Calculated properties

| Compound | Case | Theory | Remark | Result |
|---|---|---|---|---|
| the gas-phase reaction Mo(NtBu)2(StBu)2 + H2 → Mo(NtBu)2H(StBu) + tBuSH | - | r2SCAN-D4//PBE0-D3(BJ) | not checked against measurements | enthalpy of activation at 298 K (one step, relative to separated reactants) 122.9 kJ mol⁻¹ |
| gas-phase reaction WF6 + SiH(NH2)3 → WHF5 + SiF(NH2)3 | second reactant: a molecular model of a hydride on nitride; surface modeled: silicon nitride | ωB97M-V//ωB97X-D3(BJ) | not checked against measurements; part of the path wasn't followed, so the barrier may be higher | ΔH‡(298 K) relative to separated reactants on the singlet surface 48.3 kJ mol⁻¹ |
| gas-phase reaction RuCpEt(CO)2 + H2O → RuEt(OH)(CO)2 + CpH | - | PBE0-D3(BJ) | not checked against measurements; the saddle lies below the separated products; the barrier from the reactants' complex may be much higher | enthalpy of activation at 298 K (one step, relative to separated reactants) 126.8 kJ mol⁻¹; entropy of activation at 298 K and 1 bar (elementary step, from separated reactants) -147 J/(mol K) |
| the gas-phase reaction Mo(NtBu)2(NMe2)2 + SiH4 → Mo(NtBu)2H(NMe2) + SiH3(NMe2) | - | r2SCAN-D4//ωB97M-V | not checked against measurements; a lower saddle may have been missed | enthalpy of activation at 298 K (one step, relative to separated reactants) 39.2 kJ mol⁻¹ |
| gas-phase reaction InCl2(NHtBu) → InCl2(NH2) + Me2C=CH2 | - | CCSD(T)//PBE0-D3(BJ) | not checked against measurements | single-step barrier height in enthalpy at 298 K 268.4 kJ mol⁻¹ |
| gas-phase reaction GaMe3 + NH3 → GaMe2(NH2) + CH4 | - | CCSD(T)//PBE0-D3(BJ) | not checked against measurements; the barrier from the reactants' complex may be much higher | enthalpy of activation at 298 K (one step, relative to separated reactants) 71.9 kJ mol⁻¹ |
| gas-phase reaction Al(CH3CH(CH3)O)(CH3)2 + SiH(NH2)3 → AlH(CH3)2 + Si(NH2)3(OCH(CH3)2) | second reactant: a molecular model of a hydride on nitride; surface modeled: silicon nitride | PBE0-D3(BJ)//ωB97X-D3(BJ) | not checked against measurements; the saddle lies below the separated products | ΔH‡(298 K) relative to separated reactants on the singlet surface -16.3 kJ mol⁻¹ |
| gas-phase reaction HCl + Si(OH)3(Si(OH)3) → SiH(OH)3 + SiCl(OH)3 | second reactant: a molecular model of an oxygen vacancy, which is an Si-Si bond; surface modeled: silica | r2SCAN-D4//ωB97X-D3(BJ) | not checked against measurements | ΔH‡(298 K) relative to separated reactants on the singlet surface 46.0 kJ mol⁻¹ |
| gas-phase reaction Si(CH3)3(N(CH3)2) + cyclo[OSiH2OSiH2OSiH2] → Si(CH3)3(OSiH2OSiH2OSiH2N(CH3)2) | second reactant: a molecular model of a siloxane ring of three Si; surface modeled: silica | r2SCAN-D4//ωB97X-D3(BJ) | not checked against measurements | ΔH‡(298 K) relative to separated reactants on the singlet surface 92.9 kJ mol⁻¹ |
| the gas-phase oxidative addition Mo(C6H6)(CO)2 + NH3 → MoH(C6H6)(NH2)(CO)2 | - | PW6B95-D3(BJ)//ωB97X-D3(BJ) | the same calculation in ωB97M-V missed its lab check on activation energies | ΔH‡(298 K) relative to separated reactants on the singlet surface 42.6 kJ mol⁻¹ |
| gas-phase reaction Bi(NEt2)3 → BiH(NEt2)2 + EtN=CHMe | - | r2SCAN-D4//PBE0-D3(BJ) | not checked against measurements | single-step barrier height in enthalpy at 298 K 189.1 kJ mol⁻¹ |
| gas-phase reaction Mn(MeCp)(CO)3 + HF → MnF(CO)3 + MeCpH | - | PBE0-D3(BJ) | not checked against measurements; the saddle lies below the separated products; the barrier from the reactants' complex may be much higher | enthalpy of activation at 298 K (one step, relative to separated reactants) 150.6 kJ mol⁻¹; entropy of activation at 298 K and 1 bar (elementary step, from separated reactants) -130 J/(mol K) |
| the gas-phase reaction Hf(NEtMe)4 + H2O → Hf(NEtMe)3(OH) + HNEtMe | - | ωB97M-V//PBE0-D3(BJ) | not checked against measurements; the reactants first form a complex; the barrier from the reactants' complex may be much higher | enthalpy of activation at 298 K (one step, relative to separated reactants) -20.2 kJ mol⁻¹; GTS − ΣG(separated reactants) at 298 K and 1 bar, one step 29 kJ mol⁻¹; GTS − ΣG(separated reactants) at 500 K and 1 bar, one step 62 kJ mol⁻¹; GTS − ΣG(separated reactants) at 700 K and 1 bar, one step 94 kJ mol⁻¹ |
| gas-phase protolysis Cu(acac)2 + HCOOH → Cu(HCOO)(acac) + Hacac | Hacac: acetylacetone (enol), acac: acetylacetonate | r2SCAN-D4//ωB97X-D3(BJ) | the same calculation in ωB97M-V missed its lab check on activation energies; the saddle lies below the separated products | activation enthalpy at 298 K relative to the separated reactants on the doublet surface -5.5 kJ mol⁻¹ |
| gas-phase reaction HfCp2Me2 + H2O → HfCp2Me(OH) + CH4 | - | ωB97M-V//PBE0-D3(BJ) | not checked against measurements; the barrier from the reactants' complex may be much higher | enthalpy of activation at 298 K (one step, relative to separated reactants) 38.5 kJ mol⁻¹; GTS − ΣG(separated reactants) at 298 K and 1 bar, one step 89 kJ mol⁻¹; GTS − ΣG(separated reactants) at 500 K and 1 bar, one step 123 kJ mol⁻¹; GTS − ΣG(separated reactants) at 700 K and 1 bar, one step 157 kJ mol⁻¹ |
| gas-phase formation of Hf(SiH3)Cl3 and HCl from HfCl4 and SiH4 by silylation | - | PBE0-D3(BJ)//ωB97X-D3(BJ) | not checked against measurements; the saddle lies below the separated products | ΔH‡(298 K) relative to separated reactants on the singlet surface 179.0 kJ mol⁻¹ |